First-principles data

Task: estimate the DFT (PBEsol) result for Al1 Li1 O6 Zr2 in Pmm2.
Answer: volume 12.8 Å³ per atom

Task: estimate the SCAN+rVV10 result for Pt2 Zn1 in Fd-3m.
Answer: DOS within ~0.2 eV of E<sub>F</sub> 0.934 states/eV per atom

Task: estimate the DFT (r2SCAN) result for Cd1 Ga1 Sb1 Te1 in R3m (remark: doubtful: the gap is so narrow that the bands may be inverted).
Answer: m<sub>h</sub>* (harmonic average over directions) 0.055 m_0

Task: estimate the DFT (r2SCAN) result for Ca3GeO5 in P-43m.
Answer: formation energy per atom -2.79 eV/atom